ordered Si0.5Ge2.5N4 [#6], +1.6% biaxial strain in the (001) plane / r2SCAN meta-GGA / mean atomic volume: 12.2 Å³ per atom
TiZr2MoSi8 [#38] / PET-OMAD-S (machine-learned potential) / mean atomic volume: 15.0 Å³ per atom